Simulation summary

[r²SCAN+rVV10] bare monoclinic HfO2(-111), S atom (in CH3S; bonded to C, and to 2 Hf of the surface; accepting an H bond from O) of reacted MeSH (split into CH3S (on Hf) and H (on O)), coverage 0.76 per nm² (remark: other products may be lower): S–C bond length = 1.82 Å, distance from S to the nearest surface Hf atom = 2.60 Å, max. S-Hf bond length (adsorbate-substrate) = 3.12 Å, accepted H-bond length (H···acceptor, O donor) = 2.45 Å, height above the topmost non-hydrogen atom of the adsorbate-free surface = 0.9 Å